copper hafnium fluoride CuHfF<sub>2</sub> (space group P2/c, no. 13) by r2SCAN => crystallographic density D<sub>x</sub> 9.06 g/cm³, formation energy with respect to competing phases 114 meV/atom, crystal binding energy relative to isolated atoms 5.50 eV/atom, DOS at the Fermi level 0.14 per eV per atom